Simulation summary

PBE0-D3(BJ) on r²SCAN+rVV10 geometries run on porous carbon-doped oxide (SiCOH) with a methyl-to-silicon ratio of 2:3 (Si27C18O45H54 supercell), one triplet O2 molecule, at the bottleneck of one simulation cell, centered 2.96 Å from the nearest atom of the unperturbed glass, shortest guest–host contact O···H 2.92 Å (remark: not checked against measurements; the glass is a bond-switching model; the search can miss sites where the gas takes an electron or reacts; a lower path may be missing; the top is approximate, as no saddle converged) finished: barrier to permeation (highest point of the easiest path through the glass, relative to the free gas) = -0.10 eV, barrier to diffusion (highest point of the easiest path through the glass, relative to the lowest site) = 0.06 eV